r2SCAN run on HfRh5Ge (space group P4/mmm) finished: interband ε2 (0.5 eV) = 76, interband ε2 (0.75 eV) = 54, interband ε2 (1 eV) = 45, interband ε2 (1.25 eV) = 34, interband ε2 (1.5 eV) = 25, interband ε2 (2 eV) = 17
r2SCAN run on Mg2ScSe3 (space group C2/m, No. 12) finished: states at the Fermi level = 0.16 per eV per atom
r2SCAN+rVV10 run on KUBr6 (space group C2/m) finished: electron mass (at 12° from a) = 5.0 m_e, electron mass (at 12° from the normal to the ab plane) = 14 m_e
r2SCAN run on Mg2MnTi3S8 (space group R-3m, No. 166) finished: site moments (Mn) = 4.25 μB, site moments (Ti) = 0.61 μB
r2SCAN run on MgCo4Al8 (space group I4/mmm, No. 139) finished: plasma frequency = 3.39 eV, rms Fermi velocity = 3.78 ×10⁵ m/s, resistivity times mean free path = 18.0 ×10⁻¹⁶ Ω m², lowest plasma frequency = 3.09 eV, highest plasma frequency = 3.53 eV, resistivity times mean free path along best axis = 17.0 ×10⁻¹⁶ Ω m²
r2SCAN run on La2Pd4CuAs3 (space group P-4m2, No. 115) finished: permittivity at 633 nm (ε1) = 2.4, permittivity at 633 nm (ε2) = 13
r2SCAN run on Ag2CuInF6 (space group P21/c, No. 14) finished: magnetisation = 0.017 T, spin polarisation at Fermi level = -85 %
r2SCAN run on Ag2Mn2GeS6 (space group C2/m) finished: mean Bader charge (Ag) = 0.49 e, mean Bader charge (Mn) = 1.33 e, mean Bader charge (Ge) = 1.42 e, mean Bader charge (S) = -0.84 e